DFT results

[r²SCAN] Mg2Ta2Mo3N8 (space group Cmcm), (011) surface: surface energy σ = 2.34 J/m²
[r²SCAN] cadmium hafnate (space group Pnma, No. 62): enthalpy of formation = -2.77 eV per atom
[r²SCAN+rVV10] Zn3AsTe2(100) slab (space group Cmc21, No. 36): surface energy σ = 0.46 J/m²
[HSE06] 10H-zinc monosulfide (space group P63mc, No. 186): calculated smallest direct band-gap energy Eg,dir = 3.29 eV, calculated density = 4.05 g cm⁻³, energy above the convex hull of competing phases = -604 meV per atom [measured: ZnS (sphalerite, F-43m): band gap = 3.6 eV (at Γ); ZnS (wurtzite, P63mc): density = 4.09 g/cm³ (natural mineral)]
[r²SCAN] Sc2Nb5C5 (space group P-1, No. 2): calculated density = 6.39 g cm⁻³, energy above the convex hull of competing phases = 50 meV per atom, cohesive energy per atom = 7.19 eV per atom, density of states at the Fermi level = 0.43 per eV per atom
[r²SCAN] MgScTe2 (space group R-3m): enthalpy of formation = -1.09 eV per atom
[r²SCAN] Ba2AcSF5 (space group P4/nmm, No. 129): enthalpy of formation = -3.95 eV per atom
[r²SCAN] BaIn2O4 (space group Fd-3m, No. 227): G = 25 GPa, modulus of elasticity in tension = 69 GPa
[r²SCAN+U] K9Ni5Sn5O19 (space group P1, No. 1): net spin moment = 0.00 μB/atom
[r²SCAN] NdOsSi3 (space group I4mm, No. 107), neutral neodymium vacancy defect, Nd-rich: E_f = 5.10 eV
[r²SCAN] TaW2Co2NiB3(102) slab (space group Amm2, No. 38): surface energy σ = 2.95 J/m²
[r²SCAN] Zn3Ga4Ge6N14 (space group P3, No. 143): bulk modulus B = 172 GPa
[r²SCAN] diyttrium tritelluride(0001) slab (space group R-3m, No. 166): surface energy σ = 0.03 J/m²
[r²SCAN+rVV10] GeNbSe (space group C2/m): calculated density = 7.36 g cm⁻³, cohesive energy per atom = 5.08 eV per atom, density of states at the Fermi level = 0.236 per eV per atom
[r²SCAN] LuSc22MoSe24S24(011) slab (space group P1, No. 1): surface energy σ = 0.23 J/m²
[the study of a defect (r²SCAN+rVV10, against HSE06's band edges)] ordered Ge0.75Si0.25Te (space group Pmn21, No. 31), hydrogen interstitial: defect formation energy (DFE) with EF at the center of the band gap, under defect-favoring growth conditions = 1.29 eV